DFT results

Formula  System  Functional  Remark  Result
H-covered Si(110) with one adatom bound to each topmost Si  etch step Cl2(g) → Cl (on a further Si) + Cl (on the site's own Si and its neighbour H), with the surface's Si-H (the named bond) parted (the first reaction of Cl2 near the Si-H end group's bond of (*Si)(*SiH)2SiH), 1.25 nm² cell  r2SCAN+rVV10  its k-points omit Γ, so the gap may be too wide  calculated gap of the thin slab with its surface states (before the step) 2.07 eV; calculated gap of the thin slab with its surface states (at the transition state) 1.55 eV; calculated gap of the thin slab with its surface states (with the products adsorbed) 1.26 eV
α-cristobalite SiO<sub>2</sub>(101) surface with 4.9 single silanols/nm²  etch step (*O)SiF3 + MeOH(g) → *OH + SiF3(OCH3)(g) (MeOH breaking the last Si-O back bond; once the site has reacted with 2 HF), 1.63 nm² cell  r2SCAN+rVV10  the saddle covers only a later part of the step  calculated gap of the thin slab with its surface states (at the transition state) 6.29 eV